Simulation summary

| Compound | Case | Theory | Remark | Result |
|---|---|---|---|---|
| LaPt5 on CdTe(001) | - | r2SCAN with HSE06 band edges | this method failed its lab check | n-type Schottky barrier height 0.43 eV; p-type Schottky barrier height 0.81 eV |
| V₂AlC (0001) contact to InGaZnO₄ (11-20) | - | r2SCAN+rVV10 with HSE06 band edges | this method failed a lab check: a barrier's change between two metals on one substrate | n-type Schottky barrier height -0.17 eV; p-type Schottky barrier height 3.16 eV |
| TiSb₂ (110) contact to triclinic HfZrO₄ (110) [baddeleyite (110)] | - | r2SCAN+rVV10 with HSE06 band edges | this method failed a lab check: a barrier's change between two metals on one substrate | n-type Schottky barrier height 1.31 eV; p-type Schottky barrier height 4.06 eV |
| PtGe/GaP (110) | - | r2SCAN with HSE06 band edges | this method failed a lab check: a barrier's change between two contacts on one III–V crystal; this method failed a lab check: a barrier's change between two nitrides or other such compounds on Si or Ge | n-type Schottky barrier height 1.59 eV; p-type Schottky barrier height 0.64 eV |
| CaMg₂/AlN (0001) | - | r2SCAN with HSE06 band edges | this method failed its lab check | n-type Schottky barrier height 2.35 eV; p-type Schottky barrier height 3.26 eV |
| PtGe on SiGe(110) | - | r2SCAN with HSE06 band edges | - | n-type Schottky barrier height 1.08 eV; p-type Schottky barrier height -0.05 eV |
| Er₃Si₅/AlN (0001) | - | r2SCAN with HSE06 band edges | this method failed its lab check; 4f levels left out | n-type Schottky barrier height 2.78 eV; p-type Schottky barrier height 2.83 eV |
| SiO₁.₄₅N₀.₃₆ on a monolayer MoS₂ substrate | - | r2SCAN with hybrid band edges | a learned potential made the glass; this method failed its lab check | conduction band step from MoS2 to SiO1.45N0.36 2.884 eV; valence band step from SiO1.45N0.36 to MoS2 2.424 eV |
| Mo₂B/4H-SiC (0001) | - | r2SCAN with HSE06 band edges | this method failed its lab check | n-type Schottky barrier height 1.17 eV; p-type Schottky barrier height 1.97 eV |
| CrB/Si (110) | - | r2SCAN with HSE06 band edges | this method failed its lab check | n-type Schottky barrier height 0.56 eV; p-type Schottky barrier height 0.56 eV |
| Ti/InGaAs₂ (001) | - | r2SCAN with HSE06 band edges | this method failed a lab check: a barrier's change between two contacts on one III–V crystal; this method failed a lab check: a barrier's change between two nitrides or other such compounds on Si or Ge | n-type Schottky barrier height -0.19 eV; p-type Schottky barrier height 0.71 eV |
| Sb (0001) on a zinc blende-type BN (110) substrate | - | r2SCAN+rVV10 with HSE06 band edges | - | n-type Schottky barrier height 1.99 eV |
| Sn (110) contact to SrZnF₄ (101) | - | r2SCAN+rVV10 with HSE06 band edges | this method failed a lab check: a barrier's change between two metals on one substrate | n-type Schottky barrier height 2.61 eV; p-type Schottky barrier height 5.05 eV |
| LaSi/Si (001), with Te segregation | - | r2SCAN with HSE06 band edges | this method failed its lab check | n-type Schottky barrier height 0.29 eV; p-type Schottky barrier height 0.83 eV |
| WB/SiGe (001) | - | r2SCAN with HSE06 band edges | this method failed its lab check | n-type Schottky barrier height 0.77 eV; p-type Schottky barrier height 0.27 eV |
| Ni (111) on a ThO₂ (110) substrate | - | r2SCAN+rVV10 with HSE06 band edges | - | n-type Schottky barrier height 3.08 eV |
| Ti3Ir on diamond(001) | - | r2SCAN with HSE06 band edges | this method failed its lab check | n-type Schottky barrier height 3.30 eV; p-type Schottky barrier height 1.99 eV |
| Fe(110) on ZrO2(101) (tetragonal zirconia structure) | - | r2SCAN+rVV10 with HSE06 band edges | - | n-type Schottky barrier height 1.72 eV |
| PtGe₂(100)/Ge(001) contact with Ga dopant atoms on interfacial Ge sites | 1.55×10¹⁴/cm² | r2SCAN | the Fermi level reaches a band edge; an idealized interface; this method failed its lab check | n-type SBH 0.48 eV; SBH for holes -0.13 eV |
| B₁₃C₂ (01-12) contact to HgF₂ (110) | - | r2SCAN+rVV10 with HSE06 band edges | this method failed a lab check: a barrier's change between two metals on one substrate | n-type Schottky barrier height -0.24 eV; p-type Schottky barrier height 2.72 eV |
| CaGe on Si(110) | - | r2SCAN with HSE06 band edges | - | n-type Schottky barrier height 0.74 eV; p-type Schottky barrier height 0.38 eV |
| Sr (001) on a CaF₂ (111) substrate | - | r2SCAN+rVV10 with HSE06 band edges | - | n-type Schottky barrier height 1.56 eV |
| S in place of As at the interface of Au(001) on GaAs(001) | 1.56×10¹⁴ per cm² | HSE06 | a lone dopant may differ; an idealized interface; the same calculation in r2SCAN failed its lab check on Si and Ge | n-type SBH 0.49 eV; SBH for holes 0.86 eV |
| Ru (0001) on a MgSiN₂ (010) substrate | - | r2SCAN+rVV10 with HSE06 band edges | - | n-type Schottky barrier height 3.02 eV |